First-principles data

At the PBE level, BaSr2Ti3O9 (Cmmm, No. 65) shows a computed minimum direct band gap of 2.028 eV.
At the HSE06 level, GePS3 (Pc, No. 7) (in the SnPS3 lattice) shows a computed minimum direct band gap of 3.031 eV.
At the HSEsol level, CsGeI2Br (Pmmm, No. 47) shows a computed minimum direct band gap of 2.397 eV.
At the rev-vdW-DF2 level, Ga4TeSe3 (P3m1) (+0.75% uniaxial strain along [11-20]) (remark: doubtful: the gap is so narrow that the bands may be crossed or inverted) shows a computed minimum direct band gap of 0.132 eV.
At the GW (G0W0@PBE) level, zinc blende tin monocarbide shows a computed minimum direct band gap of 1.347 eV.
At the PBEsol level, Al3As2PO12 (C2, No. 5) shows a computed minimum direct band gap of 4.070 eV.
At the HSE06@PBE level, Be2GaN2Cl (P-6m2, No. 187) shows a computed minimum direct band gap of 2.419 eV.
According to GW (G0W0@PBE), 2H delafossite copper indium oxide has a computed minimum direct band gap of 1.934 eV.
According to HSE06, Cd2SSe (P3m1) has a computed minimum direct band gap of 1.782 eV.
According to PBE, GeSi5 (Imm2, No. 44) has a computed minimum direct band gap of 1.092 eV.
At the HSEsol level, Hf3TiO8 (Amm2) shows a computed minimum direct band gap of 4.386 eV.
At the HSE06@PBE level, B5N2P3 (Imm2, No. 44) (+3% biaxial strain in (010), no Poisson relaxation) shows a computed minimum direct band gap of 1.687 eV.
At the LDA level, lead zirconate titanate 50/50 (Pb2ZrTiO6) (I4/m, No. 87) (+3% biaxial strain parallel to (001)) shows a computed minimum direct band gap of 2.028 eV.
According to PBE0, AgCuHgI4 (P222) (+2.4% biaxial strain in the (100) plane, other dimensions held) has a computed minimum direct band gap of 1.646 eV.
At the HSE06 level, Ba2TiSnO6 (P4/mmm) (-0.8% biaxial strain in the (100) plane) shows a computed minimum direct band gap of 3.483 eV.
According to GW (G0W0@PBEsol), GaScO3 (R3m, No. 160) has a computed minimum direct band gap of 3.456 eV.
At the SCAN level, YBi2O4Br (P4/mmm, No. 123) shows a computed minimum direct band gap of 2.035 eV.
At the HSE06@PBE level, Na2LiClBr2 (P3m1, No. 156) shows a computed minimum direct band gap of 5.385 eV.
According to PBE, strontium titanium trioxide (SrTiO3) (R3m, No. 160) has a computed minimum direct band gap of 2.714 eV. Experimentally, SrTiO3 (cubic perovskite) has a smallest direct gap of 3.75 eV (Γ-Γ).
According to PBE, Y2TaNbO8 (C2) (+2.4% biaxial strain in the (010) plane, other dimensions held) has a computed minimum direct band gap of 3.855 eV.
According to PBE, Sn2GeSiO8 (P2/m) has a computed minimum direct band gap of 1.527 eV.
At the HSE06@PBE level, NaZnHF2 (Pmmm, No. 47) shows a computed minimum direct band gap of 5.990 eV.
According to PBEsol, Ga2AlPAs2 (I-4m2) has a computed minimum direct band gap of 1.007 eV.
At the PBE+D3 level, SnSi3C4 (P-43m, No. 215) ([111] axis strained uniaxially by -1.2%) shows a computed minimum direct band gap of 1.860 eV.